Within DFT (r2SCAN), Au substituting for B at the B core of a 90° Shockley partial in AsB [F-43m] (Burgers vector 1/6⟨112⟩, line along ⟨110⟩, glide plane (111), core structure: glide set, with the double-period reconstruction, one defect per 13.5 Å of line) is found to have a nearest-neighbor distance of Au at the dislocation core, charge state 0 of 2.38 Å, a Loewdin partial charge of the gold atom at the dislocation core, for overall defect charge 0 of 0.73 e, a core-centre distance of the minimum-energy site, charge 0 of 2.6 Å and an excess Voronoi cell volume in the defect-free core at its preferred segregation site (charge state 0) of 7.9 %.